Computed values

When interstitial O in amorphous In-Ga oxide (In:Ga = 2:1) (at a site where it rests at charge 0 as a peroxide ion, with O bonded to Ga at 1.90 Å, In at 2.28 Å, and O bonded to Ga at 1.89 Å, In at 2.48 Å) is calculated with DD-PBE0 (remark: a learned potential made the glass; not checked against measurements, and a related check on crystals missed; one site in one model), the transition level below conduction band (0/-2) is 1.00 eV and the transition level above valence band (0/-2) is 2.17 eV.
We ran hybrid DFT (HSE06) on oxygen vacancy, amorphous InGaZnO<sub>4</sub>, 270 K/ps cooling (168-atom sample no. 2) (remark: a learned potential made the glass; not checked against measurements; the RPA puts such levels lower in energy; corrected for the glass's own relaxation) and found that its transition level below conduction band (+2/0, between each charge's most stable site) is -0.21 eV.
We ran r2SCAN+rVV10 + SOC on Y on N's site in free-standing monolayer h-BN (remark: the electrons may not be bound; the same atoms are lower as another defect; the conduction band edge is a weakly bound state; its spin or shape changed in this method; such values missed their lab check) and found that its transition level below conduction band (0/-1) is 1.18 eV.
We ran DD-PBE0 on O interstitial in an amorphous In-Ga mixed oxide (In:Ga = 1:5 by moles of metal) (at a site where it rests at charge 0 as a peroxide ion, with O bonded to Ga at 1.94 Å, Ga at 1.95 Å, and O bonded to Ga at 1.94 Å) (remark: a learned potential made the glass; not checked against measurements, and a related check on crystals missed; a single hole may be bound too weakly; one site in one model) and found that its transition level below conduction band (0/-1) is 1.23 eV and its transition level above valence band (0/-1) is 2.75 eV.
We ran DD-PBE0 on the N-for-O substitution in amorphous In-Zn oxide with 5 In to every 1 Zn (at an O site originally bonded to Zn at 2.07 Å, In at 2.16 Å, In at 2.19 Å, In at 2.33 Å) (remark: a learned potential made the glass; not checked against measurements, and a related check on crystals missed; one site in one model; includes a lasting rearrangement of the glass) and found that its transition level below conduction band (+1/-1) is 0.64 eV and its transition level above valence band (+1/-1) is 1.90 eV.
When the F-for-O substitution in amorphous In-Zn oxide with 1 In to every 2 Zn (at an O site originally bonded to Zn at 1.99 Å, In at 2.17 Å, In at 2.19 Å, In at 2.35 Å) is calculated with HSE06 (relaxed in HSE06) (remark: a learned potential made the glass; not checked against measurements; one site in one model), the transition level below conduction band (+1/-1) is -1.36 eV.
We ran DFT (r2SCAN) on H_i defect in amorphous In-Ga-Zn oxide, cation ratio In:Ga:Zn = 2:1:1 (mean over sites) (remark: a learned potential made the glass; not checked against measurements; the RPA puts such levels lower in energy) and found that its transition level below conduction band (+1/-1, counting only the hydride at -1) is -1.17 eV.
When an interstitial O<sub>2</sub> molecule in 1:1:4 amorphous In-Ga-Zn oxide (ratio In:Ga:Zn) (at a site beside a void where it rests at charge 0 as a triplet O2 molecule, with O bonded to no metal, and O bonded to Zn at 2.30 Å) is calculated with DFT (r2SCAN) (remark: a learned potential made the glass; not checked against measurements, and a related check on crystals missed; one site in one model; includes a lasting rearrangement of the glass), the transition level below conduction band (0/-2) is 0.33 eV, the transition level below conduction band (0/-1) is 0.48 eV and the transition level below conduction band (-1/-2) is 0.19 eV.
When the N-for-O substitution in amorphous Ga-Zn oxide with 2 Ga to every 1 Zn (at an O site originally bonded to Ga at 1.81 Å, Ga at 1.88 Å, Zn at 1.99 Å) is calculated with HSE06 (relaxed in HSE06) (remark: a learned potential made the glass; not checked against measurements, and a related check on crystals missed; the RPA puts such levels lower in energy; one site in one model), the transition level below conduction band (+1/-1) is 1.34 eV.
When O_i defect in amorphous In-Ga-Zn oxide, cation ratio In:Ga:Zn = 1:4:1 (at a site where it rests at charge 0 as a peroxide ion, with O bonded to In at 2.17 Å, In at 2.23 Å, and O bonded to Ga at 1.93 Å, Ga at 2.02 Å) is calculated with HSE06 (relaxed in HSE06) (remark: a learned potential made the glass; not checked against measurements, and a related check on crystals missed; the RPA puts such levels lower in energy; one site in one model), the transition level below conduction band (0/-2) is 1.14 eV.
When hydrogen interstitial (H_i) in amorphous Ga<sub>2</sub>O<sub>3</sub> (mean over sites) is calculated with DFT (r2SCAN) (remark: a learned potential made the glass; not checked against measurements; the RPA puts such levels lower in energy), the transition level below conduction band (+1/-1) is -0.27 eV, the transition level below conduction band (+1/-1, after any downhill hop at each charge) is -0.27 eV and the transition level below conduction band (+1/-1, counting only the hydride at -1) is -0.39 eV.
When the N-for-O substitution in amorphous Ga-Zn oxide with 5 Ga to every 1 Zn (at an O site originally bonded to Ga at 1.83 Å, Ga at 1.86 Å, Ga at 1.93 Å) is calculated with HISS (remark: a learned potential made the glass; not checked against measurements, and a related check on crystals missed; one site in one model; includes a lasting rearrangement of the glass), the transition level below conduction band (+1/-1) is 1.96 eV and the transition level above valence band (+1/-1) is 2.39 eV.
We ran hybrid DFT (HSE06) on N occupying the oxygen site in amorphous 1:2:1 In-Ga-Zn oxide (at an O site originally bonded to Ga at 1.95 Å, Ga at 1.98 Å, Zn at 2.03 Å, In at 2.16 Å) (remark: a learned potential made the glass; not checked against measurements, and a related check on crystals missed; a single hole may be bound too weakly; one site in one model) and found that its transition level below conduction band (+1/0) is 0.46 eV, its transition level below conduction band (0/-1) is 1.49 eV, its transition level above valence band (+1/0) is 2.35 eV and its transition level above valence band (0/-1) is 1.32 eV.
When V_O defect in amorphous In-Ga-Zn oxide, In/Ga/Zn = 5/1/6 (162-atom sample no. 1) is calculated with HSE06 (relaxed in HSE06) (remark: a learned potential made the glass; not checked against measurements; the RPA puts such levels lower in energy), the transition level below conduction band (+2/0, between each charge's most stable site) is -0.57 eV.
We ran hybrid DFT (HSE06) on self-trapped holes (a peroxide at charge +2) in amorphous In-Ga-Zn oxide (In:Ga:Zn = 1:3:6) (on atoms within a few Å of an O site at the top of the valence band, originally bonded to Ga at 1.87 Å, Zn at 1.94 Å, Zn at 1.95 Å, Zn at 2.24 Å) (remark: a learned potential made the glass; not checked against measurements, and a related check on crystals missed; one site in one model) and found that its transition level below conduction band (+2/0) is 1.88 eV and its transition level above valence band (+2/0) is 0.98 eV.
We ran DFT (r2SCAN) on O interstitial in an amorphous In-Ga mixed oxide (In:Ga = 1:2 by moles of metal) (at a site where it rests at charge 0 as a peroxide ion, with O bonded to Ga at 1.97 Å, Ga at 1.99 Å, and O bonded to Ga at 2.13 Å, In at 2.23 Å) (remark: a learned potential made the glass; not checked against measurements, and a related check on crystals missed; a single hole may be bound too weakly; one site in one model) and found that its transition level below conduction band (0/-1) is 0.60 eV, its transition level below conduction band (-1/-2) is 1.15 eV, its transition level above valence band (0/-1) is 1.27 eV and its transition level above valence band (-1/-2) is 0.73 eV.
When an interstitial O<sub>2</sub> molecule in 1:3:2 amorphous In-Ga-Zn oxide (ratio In:Ga:Zn) (at a site beside a void where it rests at charge 0 as a triplet O2 molecule, with O bonded to no metal, and O bonded to no metal) is calculated with HISS (remark: a learned potential made the glass; not checked against measurements, and a related check on crystals missed; one site in one model), the transition level below conduction band (0/-2) is 0.78 eV, the transition level below conduction band (0/-1) is 0.76 eV and the transition level below conduction band (-1/-2) is 0.81 eV.
We ran hybrid DFT (HSE06) on the N-for-O substitution in amorphous In-Zn oxide with 1 In to every 1 Zn (at an O site originally bonded to Zn at 1.95 Å, In at 2.05 Å, In at 2.11 Å) (remark: a learned potential made the glass; not checked against measurements, and a related check on crystals missed; a single hole may be bound too weakly; one site in one model) and found that its transition level below conduction band (+1/0) is -0.06 eV, its transition level below conduction band (0/-1) is 0.53 eV, its transition level above valence band (+1/0) is 2.15 eV and its transition level above valence band (0/-1) is 1.57 eV.
We ran HSE06 (relaxed in HSE06) on F occupying the oxygen site in amorphous 4:2:3 In-Ga-Zn oxide (at an O site originally bonded to In at 2.05 Å, In at 2.10 Å, In at 2.11 Å) (remark: a learned potential made the glass; not checked against measurements; one site in one model) and found that its transition level below conduction band (+1/-1) is -0.65 eV.
We ran HISS on the N-for-O substitution in amorphous In-Ga oxide with 1 In to every 1 Ga (at an O site originally bonded to Ga at 1.81 Å, In at 2.05 Å, In at 2.21 Å) (remark: a learned potential made the glass; not checked against measurements, and a related check on crystals missed; a single hole may be bound too weakly; one site in one model) and found that its transition level below conduction band (+1/0) is 1.26 eV, its transition level below conduction band (0/-1) is 1.04 eV, its transition level above valence band (+1/0) is 2.28 eV and its transition level above valence band (0/-1) is 2.49 eV.
When the N-for-O substitution in amorphous Ga-Zn oxide with 1 Ga to every 2 Zn (at an O site originally bonded to Zn at 1.96 Å, Zn at 1.97 Å, Zn at 1.99 Å, Zn at 2.00 Å) is calculated with DFT (r2SCAN) (remark: a learned potential made the glass; not checked against measurements, and a related check on crystals missed; a single hole may be bound too weakly; one site in one model; the holes would rather be in the valence band), the transition level below conduction band (+1/0) is 1.83 eV and the transition level above valence band (+1/0) is -0.14 eV.
We ran HSE06 (relaxed in HSE06) on N on O's site in amorphous In-Ga-Zn oxide (In:Ga:Zn = 1:1:2) (at an O site originally bonded to Ga at 1.84 Å, Ga at 1.88 Å, Zn at 1.97 Å) (remark: a learned potential made the glass; not checked against measurements, and a related check on crystals missed; one site in one model; includes a lasting rearrangement of the glass) and found that its transition level below conduction band (+1/0) is 0.44 eV, its transition level above valence band (+1/-1) is 2.04 eV and its transition level above valence band (+1/0) is 2.12 eV.
We ran DFT (r2SCAN) on a self-trapped-hole peroxide center with net charge +2 in amorphous Ga-Zn mixed oxide ([Ga]:[Zn] = 1:1) (on atoms within a few Å of an O site at the top of the valence band, originally bonded to Zn at 1.90 Å, Zn at 1.91 Å, Zn at 1.93 Å) (remark: a learned potential made the glass; not checked against measurements, and a related check on crystals missed; one site in one model; the holes would rather be in the valence band) and found that its transition level below conduction band (+2/0) is 1.95 eV and its transition level above valence band (+2/0) is -0.19 eV.
We ran DD-PBE0 on N on O's site in amorphous In-Ga-Zn oxide (In:Ga:Zn = 2:2:1) (at an O site originally bonded to Ga at 1.79 Å, In at 2.10 Å, In at 2.12 Å) (remark: a learned potential made the glass; not checked against measurements, and a related check on crystals missed; a single hole may be bound too weakly; one site in one model) and found that its transition level below conduction band (+1/0) is 2.21 eV, its transition level below conduction band (0/-1) is 0.89 eV, its transition level above valence band (+1/0) is 1.49 eV and its transition level above valence band (0/-1) is 2.81 eV.